First-principles data

- tetragonal Al1 P2 Pd7 Te2 in I4/mmm, tetragonal: r²SCAN formation energy per atom -0.51 eV atom⁻¹
- monoclinic Mg6 S1 Se5 in C2/m, monoclinic: HSE calculated Eg (direct) 2.88 eV, calculated band gap with SOC 2.64 eV, calculated direct band gap with SOC 2.87 eV
- Ca2FeIrO6 in C2/m: r²SCAN+U formation energy per atom -2.14 eV atom⁻¹
- tetragonal Ba1 Cu4 Ga2 in I4/mcm, tetragonal: r²SCAN first-neighbor distance r(Cu–Cu) 2.40 Å, nearest-neighbour bond length d(Cu–Ga) 2.53 Å, nearest-neighbour bond length d(Ba–Cu) 3.19 Å
- RbMnZrF7 in Cmcm: r²SCAN+U elastic tensor component C44 19.5 GPa, elastic tensor component C55 17.3 GPa, elastic tensor component C66 24.5 GPa
- MnZrF6 in R-3: r²SCAN+U elastic shear modulus 15.3 GPa, Young's modulus of elasticity 26.9 GPa, Poisson coefficient -0.12, density ρ 3.28 g/cm³, modulus of hydrostatic compression 4.0 GPa, AU 6.5 [experiment: density = 3.18 g/cm³ (hexagonal, LiSbF6 type, X-ray density)]
- MnPd5Cu4 in P4/mmm: r²SCAN mean atomic volume 13.5 Å3/atom
- hexagonal Co2 Ga3 Ir1 Zr3 in P-62m, hexagonal: r²SCAN perceptual lightness L* 79, a* coordinate in CIELAB color space -1, CIELAB b* 1, C*ab 2
- cubic Al1 Ir1 O6 Sr2 in Fm-3m, cubic: r²SCAN nearest-neighbour bond length d(Al–O) 1.89 Å, nearest-neighbour bond length d(Ir–O) 1.96 Å, nearest-neighbour bond length d(Sr–O) 2.73 Å
- orthorhombic Ca2 Ni1 Ru1 Sn4 in Amm2, orthorhombic: r²SCAN perceptual lightness L* 74, a* coordinate in CIELAB color space -1, CIELAB b* -1, C*ab 1
- CrP2S7 in C2: r²SCAN+rVV10 formation energy per atom -0.37 eV atom⁻¹
- triclinic Ca1 Cl8 Li2 Th1 in P-1, triclinic: r²SCAN+rVV10 calculated direct band gap with SOC 4.65 eV